DFT results

| Formula | Symmetry | System | Functional | Result |
|---|---|---|---|---|
| NiF3 | R-3, no. 148 | - | r2SCAN | calculated density 4.52 g/cm3; E_compound − E_competing phases -109 meV per atom; E_coh 3.77 eV atom⁻¹ |
| BaZr2O5 | Pnma, no. 62 | - | HSE06 | calculated energy gap 5.6 eV |
| T2-phase Ta5GeB2 | - | (0 0 1)-oriented surface | r2SCAN | E_ads(H) from r2SCAN -1.31 eV; ΔE_ads(OH) at the r²SCAN level -2.652 eV; r2SCAN adsorption energy of H relative to that of OH 1.34 eV |
| Nd2ScSi2 | P4/mbm | - | r2SCAN | mean atomic volume 24 Å³ per atom |